reactant complex of the gas-phase ligand exchange TaCp(CO)4 + Al(CH3)3 → Ta(CH3)(CO)4 + Al(CH3)2Cp, singlet / PBE0-D3(BJ)//ωB97X-D3(BJ) (remark: not checked against measurements) / enthalpy at 298 K relative to the separated reactants -33.5 kJ/mol
reactant complex of the gas-phase addition MoO2(acac)2 + CH3OH → MoO(CH3O)(acac)2(OH), singlet; acac: acetylacetonate / ωB97M-V//ωB97X-D3(BJ) (remark: not checked against measurements) / enthalpy at 298 K relative to the separated reactants -33.7 kJ/mol
product complex of the gas-phase ligand exchange TiH(N(CH3)2)2Cl + SiH4 → TiH2(N(CH3)2)2 + SiH3Cl, singlet / ωB97M-V//ωB97X-D3(BJ) (remark: not checked against measurements) / enthalpy at 298 K relative to the separated reactants 87.8 kJ/mol
the reactant complex of the gas-phase abstraction Ga(CH3)3 + NH2 → Ga(CH2)(CH3)2 + NH3, doublet / ωB97M-V//ωB97X-D3(BJ) (remark: not checked against measurements) / enthalpy at 298 K relative to the separated reactants -86.7 kJ/mol
the reactant complex of the gas-phase abstraction IrH(PF3)4 + CH3 → Ir(PF3)4 + CH4, doublet / ωB97M-V//ωB97X-D3(BJ) (remark: not checked against measurements; strong spin-orbit coupling is left out) / enthalpy at 298 K relative to the separated reactants -3.9 kJ/mol
pre-reaction complex of the gas-phase oxidative addition CoH(PF3)3 + SiH2Cl2 → CoH2(SiHCl2)(PF3)3, singlet / r2SCAN-D4//ωB97X-D3(BJ) (remark: not checked against measurements) / enthalpy at 298 K relative to the separated reactants -65.4 kJ/mol
entrance-channel complex of the gas-phase In(CH3O)2(CH3) + CH3OH → In(CH3O)3 + CH4 protolysis, singlet / r2SCAN-D4//ωB97X-D3(BJ) (remark: not checked against measurements) / enthalpy at 298 K relative to the separated reactants -74.7 kJ/mol
product complex of the gas-phase abstraction Ru(C2H5)Cp(CO)2 + O → Ru(C2H4)Cp(CO)2 + OH, triplet / PBE0-D3(BJ)//ωB97X-D3(BJ) (remark: not checked against measurements) / enthalpy at 298 K relative to the separated reactants -147.1 kJ/mol